Computed values

Crystal, Space group, Case, Method, Remark, Result
CoRhAl, P3m1, -, r²SCAN, doubtful, modulus of rigidity (Hill average) 90.81 GPa; isotropic Young's modulus in the Voigt–Reuss–Hill (VRH) scheme 228.8 GPa; elastic modulus C11 285.6 GPa; elastic modulus C12 104.3 GPa; elastic modulus C13 79.77 GPa; elastic modulus C33 329.2 GPa
Zr3Ru2Pt, P4/mmm, "(001) in-plane biaxial strain of +3%, no out-of-plane cell relaxation", r²SCAN, -, mean nearest-neighbor separation 2.893 Å; minimum first-shell distance around Pt 2.940 Å; longest center-to-vertex distance in the Pt coordination polyhedron 3.388 Å
AlTi2BiO6, I4mm, -, PET-OMat-S (machine-learned potential), -, lowest zone-centre optic mode frequency (negative when imaginary) 52.73 cm-1
methane, I-43m, pressurized to 0.5 GPa, HSE06+D3, doubtful: two programs disagree under rVV10, lattice parameter a 4.400 Å; volumetric change -9.322 %
PdGaBr6, P-1, -, PBEsol+DMFT, -, largest screened d-shell local moment in the paramagnetic phase 0.385 μ_B; largest instantaneous d-shell moment m_inst 1.003 μ_B
BaRh3Cd2, P6/mmm, -, rev-vdW-DF2, -, computed E_gap 0.00 eV
Nb7Mo, P4/mmm, -1.5% isotropic strain within the (110) plane, HSE06, -, computed E_gap 0.00 eV
TaMo6, Fmmm, -, r²SCAN, -, cell volume per atom 15.9 Å3/atom